DD-RSH-CAM run on hexagonal InN, C dopant on a N site (C_N) (remark: this charge state isn't settled) finished: nearest-neighbour distance d_NN of C (neighbour: In), charge +1 = 2.21 Å, C dopant offset from the lattice site at q = +1 = 0.05 Å, nearest-neighbour distance d_NN of C (neighbour: In), charge 0 = 2.19 Å, C dopant offset from the lattice site at q = 0 = 0.04 Å